compound; symmetry; system; measured; theory; remark; result
cubic BaSnO₃; #221; +0.75% uniaxial strain along [110]; -; rigid-ion Morse (force field); -; frequency of the lowest Γ-point optical mode (negative values denote imaginary frequencies) 137.4 cm^-1
δ-ZrH₂; -; -; ZrH2 (I4/mmm): bulk modulus = 125 GPa; PET-MAD-S 1.6 (machine-learned potential); doubtful: the cell is unstable against strain in DFT; bulk elastic modulus 95 GPa
hexagonal perovskite CsMgCl₃; -; -3% biaxial strain in the (0001) plane; -; DFT (LDA); without LO-TO splitting; ω_max(Γ) 427 cm^-1
ZnC2Se2; Pc; at 2 GPa; -; PET-MAD-S 1.6 (machine-learned potential); -; mean atomic volume 15.2 Å3/atom